Formula & Symmetry & System & Theory & Remark & Result \\
\hline
UAg₂O₄ & I4/mmm & - & BLYP & - & ε_∞ (isotropic average) 6.019; orientationally averaged refractive index in the long-wavelength limit 2.453 \\
ZnCdMgS₃ & P3m1 & - & GGA-PBEsol & - & electron band mass 0.18 m₀ \\
Ba2Lu2O5 & Ima2 & - & HSE & - & volume per atom 17.9 Å3/atom \\
VPd2Ni & P4/mmm & - & GGA-PBEsol & - & lowest optical-branch frequency at the BZ center (negative for an imaginary mode) 108.2 cm^-1 \\
InAl4P5 & I-4 & - & HSE & - & lowest optical-branch frequency at the BZ center (negative for an imaginary mode) 115.6 cm^-1 \\
TlSe-type In₀.₅Ga₀.₅Te & - & at 1 GPa & HISS+SOC & - & volume per atom 29.5 Å3/atom \\
L12 SnPd₃ & Pm-3m & (110)-plane biaxial strain: +3% & r²SCAN & without LO-TO splitting & highest-frequency Γ mode without LO–TO splitting 200 cm^-1 \\
BAl₆Sb₆As & R3m & - & PET-OMAD-S (machine-learned potential) & - & elastic stiffness c44 26.29 GPa; isotropic Poisson ratio (VRH) 0.274; empirically estimated Vickers hardness 4.406 GPa; polycrystalline longitudinal elastic wave velocity v_l 4.631 km/s; speed of sound (shear waves, polycrystal) 2.584 km/s; Debye characteristic temperature from elastic data 287.1 K \\
Ga₂ZrHf₅N₂ & Amm2 & - & WC & - & average DOS within approximately ±0.2 eV of the Fermi level 0.508 states/eV per atom \\
Ru₂Ti & Fd-3m & - & r²SCAN & - & average DOS within approximately ±0.2 eV of the Fermi level 1.181 states/eV per atom \\
ordered Zn₀.₇₅Cd₀.₂₅ & R-3m & keeping the Zn₃In lattice & GGA-PBEsol & doubtful & mean magnitude of the group velocity on the Fermi surface 11.23 10⁵ m/s \\
Si2Te & Cmcm & at 2 GPa & rVV10 & - & lowest optical-branch frequency at the BZ center (negative for an imaginary mode) 32.43 cm^-1 \\
rock-salt SrO & Fm-3m & +2.4% shear strain between [001] and [110] & N12 & - & lowest optical-branch frequency at the BZ center (negative for an imaginary mode) 199.4 cm^-1 \\
ordered Cs₁.₅Li₁.₅As & R-3m & - & GGA-PBEsol & - & elastic stiffness c33 24.94 GPa; elastic stiffness c44 8.23 GPa; isotropic Poisson ratio (VRH) 0.342; polycrystalline longitudinal elastic wave velocity v_l 2.516 km/s; speed of sound (shear waves, polycrystal) 1.234 km/s; Debye characteristic temperature from elastic data 128.9 K \\
NbW2Au3 & P4/mmm & on the lattice of NbW2Ir3 & r²SCAN & doubtful & free-carrier plasma energy in the c direction 4.997 eV; c-axis resistivity scaling figure of merit (ρ_0λ) 15.92 10⁻¹⁶ Ω m² \\
Al₂AuAgS₄ & I-4 & - & DD-r²SCANH & - & calculated energy gap 2.87 eV \\